DFT results

Compound  Space group  Case  lab value  Functional  Remark  Result
MoSeTe  R3m  -  -  DFT-LDA  -  volume 22 Å³ per atom
GeSi2N4  Imma  C on the N site (C(N)) (next to 1 Ge and 3 Si), 1 of 16 replaced  -  r2SCAN+D3(BJ)  -  substitution energy 4.0 eV
gamma′-AlNi3  -  -  shear modulus = 77.3 GPa (L1_2), Young's modulus = 203.1 GPa (polycrystal, 298 K), Poisson's ratio = 0.305 (polycrystal, 298 K)  EAM (force field)  -  shear modulus (Hill average) 71.11 GPa; Young's modulus (Hill average) 189.0 GPa; energy of mixing from Ni and Al in the Fm-3m structure -454.0 meV/atom; Poisson's ratio (Hill average) 0.329; longitudinal speed of sound in a polycrystal 6.045 km/s; transverse speed of sound in a polycrystal 3.050 km/s
CsAlBr4 (cesium aluminum bromide)  Pnma  (0 0 1) face, thickness t = 10.3 Å  -  DFT-LDA  -  computed smallest direct gap 4.056 eV
ZrSnTe4  P2/m  nanosheet, 1 monolayer  -  PBE+D3(BJ)  doubtful  density of states within about 0.2 eV of the Fermi level 0.328 states/eV per atom
α-tin(II) oxide  -  nanosheet, 1 monolayer  SnO (P4/nmm): electron affinity = 3.8 eV (printed film about 4 nm thick, UPS)  PBE+D3(BJ)  -  electron affinity 2.4 eV
CoNiGeSi  P21  (100) surface, 9.1 Å film  -  WC  doubtful: it includes the strain energy of another functional's geometry  surface energy 1.2 J/m²
ZrNbO4  P-4m2  -  -  GGA-PBE  -  volume 11 Å³ per atom
ordered Sn0.25Si0.25Ge0.5O2  Immm  -  -  GGA-PBEsol  -  volume 10 Å³ per atom
MoSSe  Cm  sheet, 1 layer  -  DFT-LDA  doubtful: it includes the strain energy of another functional's geometry  formation energy -0.8 eV per atom
Ge2SbGaTe5  P3m1  Pb on the Sb site (Pb(Sb)), 1 of 4 replaced  -  rev-vdW-DF2  -  lattice constant a 4.200 Å; lattice constant c 16.79 Å; mean distance from the doped site to its 6 nearest neighbours 3.176 Å; change in volume per atom 0.397 %
InAl2Sb3  I-4m2  neutral interstitial H atom (H(i)), 30-atom host supercell  -  GGA-PBEsol  -  net spin moment of the cell 0.935 μB; largest spin moment on one atom 0.130 μB